DFT results

RPBE at r2SCAN's lattice predicts that C-site Cl neighboring Si-site vanadium in 4H-silicon carbide (4H polytype, charge -1, Cs symmetry) has a mean Cl–Si distance (defect Cl to 2 Si neighbours) of 2.262 angstrom.